Simulation summary

KHgAs (potassium mercury arsenide) (P63/mmc), Sn_As defect, 5.56% Sn doping | LDA (remark: doubtful) | net spin moment of the cell: 0.000 μB | largest spin moment on one atom: 0.000 μB